Within SOGGA11, V2Au3Zn (space group P4/mmm) (remark: not the ground state; doubtful) is found to have a formation energy of -0.12 eV/atom.
Within HSE06, ScRu<sub>2</sub>Co (space group P4/mmm, no. 123) (remark: doubtful: it includes the strain energy of another functional's geometry) is found to have a formation energy of -0.12 eV/atom.